First-principles data

Formula & Symmetry & Theory & Optical reflectivity R at 450 nm [%] & Optical reflectivity R at 550 nm [%] & Optical reflectivity R at 633 nm [%] & Optical reflectivity R at 650 nm [%] \\
\hline
orthorhombic YMg2Au & Cmcm, no. 63 & r2SCAN meta-GGA & 70 & 67 & 68 & 68 \\